r2SCAN predicts that K$_{2}$HgPu$_{3}$O$_{12}$ in C2/m has a formation energy of -2.18 eV per atom.